We ran LAK on r2SCAN geometries on an O atom (neighbours Ga at 1.91 Å (which has 4 O), Zn at 2.09 Å (5 O), Zn at 2.12 Å (4 O), In at 2.17 Å (5 O); 2.63 Å from the defect) at an O vacancy holding one H (charge +1; as H on metal; the missing O was bonded to 2 In and 2 Zn; nearest metals In at 2.0 Å, Zn at 2.2 Å, Zn at 2.2 Å, In at 2.6 Å and Zn at 3.2 Å) in amorphous InGaZnO<sub>4</sub> (a-InGaZnO<sub>4</sub>) (remark: such values missed their lab check; a learned potential made the glass) and found that its ¹⁷O C_Q is 1.91 MHz and its electric field gradient asymmetry parameter is 0.82.

We ran PBEsol on HSE06 geometries on Se substituting for O in α-quartz silicon dioxide (P3<sub>2</sub>21, no. 154) (q = -1, S = 1/2, approximately C1 symmetry) (remark: this charge is never the stable one) and found that its combined contribution of all oxygen atoms to the net spin magnetisation is 0.32 electrons, its combined contribution of all selenium atoms to the net spin magnetisation is 0.21 electrons and its combined contribution of all silicon atoms to the net spin magnetisation is 0.47 electrons.